DFT results

BaPdAg₂In₄ intermetallic in R3̄m
functional: r2SCAN
C11: 104 GPa
C12: 50.5 GPa
C13: 33.1 GPa
C33: 71.1 GPa
C44: 22.3 GPa
C14: -15.0 GPa